Calculated properties

According to HSE06 with spin–orbit coupling, n-type carriers in ordered Hg₀.₂Cd₀.₈Te in R3m, rhombohedral has a 300 K Seebeck coefficient when doped to 1e+18 carriers per cubic centimeter of -172 μV K⁻¹ and a 300 K Seebeck coefficient when doped to 1e+19 carriers per cubic centimeter of -55 μV K⁻¹.
According to HSE06 with spin–orbit coupling, p-type carriers in ordered Zr₀.₅Ti₀.₅O₂ in P2/c, monoclinic has a 300 K Seebeck coefficient when doped to 1e+18 carriers per cubic centimeter of 670 μV K⁻¹, a 300 K Seebeck coefficient when doped to 1e+19 carriers per cubic centimeter of 472 μV K⁻¹, a 300 K Seebeck coefficient when doped to 1e+20 carriers per cubic centimeter of 280 μV K⁻¹ and a 300 K Seebeck coefficient when doped to 1e+21 carriers per cubic centimeter of 123 μV K⁻¹.
At the HSE06 with spin–orbit coupling level, n-type carriers in S₄TaTl₃ in I-43m, cubic shows a 300 K Seebeck coefficient when doped to 1e+18 carriers per cubic centimeter of -494 μV K⁻¹, a 300 K Seebeck coefficient when doped to 1e+19 carriers per cubic centimeter of -299 μV K⁻¹, a 300 K Seebeck coefficient when doped to 1e+20 carriers per cubic centimeter of -126 μV K⁻¹ and a 300 K Seebeck coefficient when doped to 1e+21 carriers per cubic centimeter of -48 μV K⁻¹.
According to HSE06 with spin–orbit coupling, holes in CdSbP in C2 has a 300 K Seebeck coefficient when doped to 1e+18 carriers per cubic centimeter of 437 μV K⁻¹, a 300 K Seebeck coefficient when doped to 1e+19 carriers per cubic centimeter of 248 μV K⁻¹, a 300 K Seebeck coefficient when doped to 1e+20 carriers per cubic centimeter of 101 μV K⁻¹ and a 300 K Seebeck coefficient when doped to 1e+21 carriers per cubic centimeter of 30 μV K⁻¹.
According to HSE06 with spin–orbit coupling, p-type carriers in olivine-type CaGaO₄Y in Pnma, orthorhombic has a 300 K Seebeck coefficient when doped to 1e+18 carriers per cubic centimeter of 723 μV K⁻¹, a 300 K Seebeck coefficient when doped to 1e+19 carriers per cubic centimeter of 525 μV K⁻¹, a 300 K Seebeck coefficient when doped to 1e+20 carriers per cubic centimeter of 330 μV K⁻¹ and a 300 K Seebeck coefficient when doped to 1e+21 carriers per cubic centimeter of 142 μV K⁻¹.
According to r²SCAN with spin–orbit coupling, p-type carriers in HfN₄Zr₂ in Cmcm, orthorhombic (remark: The undoped crystal's own electrons and holes change the coefficient by 10 μV/K or more up to 10¹⁸ per cm³ at 300 K, up to 10¹⁹ at 600 K and up to 10²⁰ at 900 K, and the second set's often at heavier doping and lower temperature too. Those values, of which some even have their sign reversed, hang on the gap, and on giving electrons and holes the same relaxation time. r2SCAN usually makes a gap too narrow. HSE06 gives these bands a gap of 0.71 eV) has a 300 K Seebeck coefficient when doped to 1e+18 carriers per cubic centimeter of 478 μV K⁻¹, a 300 K Seebeck coefficient when doped to 1e+19 carriers per cubic centimeter of 327 μV K⁻¹, a 300 K Seebeck coefficient when doped to 1e+20 carriers per cubic centimeter of 157 μV K⁻¹ and a 300 K Seebeck coefficient when doped to 1e+21 carriers per cubic centimeter of 44 μV K⁻¹.
At the HSE06 with spin–orbit coupling level, n-type carriers in BaO₈P₂Pd in C2/m, monoclinic shows a 300 K Seebeck coefficient when doped to 1e+18 carriers per cubic centimeter of -681 μV K⁻¹, a 300 K Seebeck coefficient when doped to 1e+19 carriers per cubic centimeter of -483 μV K⁻¹, a 300 K Seebeck coefficient when doped to 1e+20 carriers per cubic centimeter of -288 μV K⁻¹ and a 300 K Seebeck coefficient when doped to 1e+21 carriers per cubic centimeter of -114 μV K⁻¹.
At the HSE06 with spin–orbit coupling level, n-type carriers in Ba₅O₂Sb₂ in P4/mmm, tetragonal shows a 300 K Seebeck coefficient when doped to 1e+18 carriers per cubic centimeter of -337 μV K⁻¹, a 300 K Seebeck coefficient when doped to 1e+19 carriers per cubic centimeter of -158 μV K⁻¹ and a 300 K Seebeck coefficient when doped to 1e+20 carriers per cubic centimeter of -49 μV K⁻¹.